First-principles data

- Pd-Tl compound Pd₄Tl₃ (space group #148): HSE06 average volume per atom 18.7 Å³/atom
- Li2CdSn (space group F-43m): sX-LDA near-Fermi-level density of states (DOS, window half-width ≈ 0.2 eV) 0.092 states/eV per atom
- TiTa (space group Pmmn): HISS+SOC near-Fermi-level density of states (DOS, window half-width ≈ 0.2 eV) 0.754 states/eV per atom
- cubic Laves phase Fe₂La: PBEsol elastic stiffness coefficient c44 36.11 GPa, maximum site-projected spin moment 1.937 μ_B, νH 0.346, longitudinal acoustic velocity (polycrystalline average) 4.017 km s⁻¹, isotropic aggregate VS 1.948 km s⁻¹, Debye temperature from elastic constants 257.9 K
- Mo-Cu compound Mo₇Cu (space group #139), in the V₇Cu lattice: PBEsol near-Fermi-level density of states (DOS, window half-width ≈ 0.2 eV) 0.788 states/eV per atom
- LuMg₂SbO₆ (space group #146): PBEsol min. optical phonon freq. at Γ (imag. as negative) 150.5 cm^-1, average electronic part of the relative permittivity 3.861, directionally averaged long-wavelength refractive index 1.965, extraordinary minus ordinary refractive index -0.022
- ordered CaHf₀.₅Ti₀.₅O₃ (space group #127): HSE06 enthalpy of formation -3.39 eV per atom
- Al₃CuP₂S₂ (space group #115): MACE-MPA-0 (machine-learned potential) enthalpy of formation -0.70 eV per atom
- In2AsP (space group P4/mmm), +2.25% shear strain between [001] and [110]: rVV10 near-Fermi-level density of states (DOS, window half-width ≈ 0.2 eV) 0.623 states/eV per atom, mean Fermi velocity ⟨vF⟩ 6.371 10⁵ m/s
- monoclinic fergusonite NbLuO₄, +4.5% isotropic strain within the (001) plane: PBEsol calculated smallest direct gap 3.753 eV
- Pd-Ni-Au compound PdNiAu₆ (space group #139), ε_biax = +2% in the (001) plane, all other strains zero: r2SCAN average nearest-neighbor distance 2.811 angstrom, shortest Au–neighbor distance in the first coordination shell 2.766 angstrom, longest Au–X distance (X = first-shell neighbor) 2.962 angstrom
- AuCs₅O₂Te (space group #123), under uniaxial strain of -0.75% in the [001] direction: HSE06 lattice constant a 6.015 angstrom, c-axis lattice parameter 9.776 angstrom, density ρ 4.793 g/cm^3, average nearest-neighbor distance 2.773 angstrom, shortest Te–neighbor distance in the first coordination shell 3.981 angstrom, longest Te–X distance (X = first-shell neighbor) 4.254 angstrom
- titanium germanide Ti₃Ge (space group #223): LDA (remark: without LO-TO splitting) maximum zone-center phonon frequency (no LO-TO splitting) 321 cm^-1
- molybdenum fluoride MoF₃ (space group #221): WC total magnetic moment per atom 0.75 μB per atom
- K5AgO2Se (space group P4/mmm): r2SCAN enthalpy of formation -1.16 eV per atom
- ordered Mg₀.₂₅Cd₀.₇₅Se₀.₅Te₀.₅ (space group #156): PBEsol direction-averaged hole mass mh (harmonic mean) 0.236 mₑ
- Cu₂MgSiS₄ (space group #31), -0.75% isotropic strain within the (100) plane: HSE06 longest Mg–X distance (X = first-shell neighbor) 2.474 angstrom, relative change in the (100) interplanar spacing 0.686 %
- Ru-Ni compound Ru₅Ni₃ (space group #65): PBEsol enthalpy of formation 0.17 eV per atom
- Ag7AuGa2Sb (space group Cm): MACE-MPA-0 (machine-learned potential) enthalpy of formation -0.02 eV per atom
- NbW₃S₂Se₄Te₂ (space group #156): r²SCAN+D3(BJ) density ρ 8.315 g/cm^3, average nearest-neighbor distance 2.566 angstrom, lattice constant a 3.353 angstrom, c-axis lattice parameter 26.25 angstrom, Nb-site bond length averaged over the 6 nearest neighbours 2.574 angstrom
- Rh-Co-Pt compound RhCo₆Pt (space group #187): PBEsol isotropic shear modulus μ (Hill approximation) 107.2 GPa, E_VRH 280.6 GPa, elastic stiffness coefficient c11 379.4 GPa, elastic stiffness coefficient c12 196.4 GPa, elastic stiffness coefficient c13 147.6 GPa, elastic stiffness coefficient c33 460.0 GPa
- calcium indium aluminum fluoride CaInAlF₆ (space group #149): HSE06+BSE ground-state direct-exciton binding energy 1.236 eV, optical gap (lowest bright exciton) 4.005 eV, n at 589 nm including e–h interaction 1.746
- ordered Mg₀.₂₅Cd₀.₇₅Se₀.₂₅Te₀.₇₅ (space group #160): SCAN+rVV10 calculated energy band gap 1.09 eV
- TiTa₂Si₃C₆ (space group #156), +1% isotropic strain within the (11-20) plane: r2SCAN lattice constant a 3.229 angstrom, c-axis lattice parameter 16.39 angstrom, density ρ 6.403 g/cm^3, average nearest-neighbor distance 1.964 angstrom, shortest Ti–neighbor distance in the first coordination shell 1.995 angstrom, longest Ti–X distance (X = first-shell neighbor) 2.143 angstrom